Calculations on AgPd₂ (space group I4/mmm) with r²SCAN yield a shear modulus of elasticity of 51.4 GPa, an E-modulus of 139 GPa, a lateral contraction ratio ν of 0.35, a mass density of 11.4 g/cm3, an incompressibility K of 154 GPa and a Ranganathan–Ostoja-Starzewski anisotropy index of 1.2.

Calculations on Mn₃Co₂S₈ (space group C2/m) with r²SCAN yield a shear modulus of elasticity of 34.1 GPa, an E-modulus of 85.0 GPa, a lateral contraction ratio ν of 0.25, a mass density of 3.90 g/cm3, an incompressibility K of 49.3 GPa and a Ranganathan–Ostoja-Starzewski anisotropy index of 2.0.